Computed values

crystal; symmetry; system; theory; coherence fraction κC/κL at 300 K (HSE06 phonon BTE, one element's mass changed) [%]; four-phonon scattering fraction for heat-carrying phonons at 300 K (BTE, HSE06, one element's mass changed) [%]; median mean free path for heat conduction at 300 K from the phonon Boltzmann equation with HSE06 and a modified mass for one element [nm]; κL along a at 300 K (HSE06 BTE, one element's mass changed) [W/(m·K)]; b-axis lattice thermal conductivity κ_lat at 300 K with mass substitution on one element (HSE06, phonon BTE) [W/(m·K)]; κ_lat,c (300 K, BTE, HSE06, mass substitution on one element) [W/(m·K)]
ordered Sn0.5Ge0.25Si0.25; I-42d; temperature: 300, mass of: Si, mass: 72.6; Boltzmann equation in the hybrid HSE06, with Si's mass set to 72.6; 1.10; 12.4; 548.0; 41.71; 41.71; 38.86